{"formula": "O transport along the symmetric Σ13 (431)[-111] tilt grain boundary in bcc W", "xc": "GGA-PBEsol", "remark": "the same calculation in r2SCAN missed its lab check", "segregation energy from its most stable site in bulk W (negative if bound) [eV]": -2.90}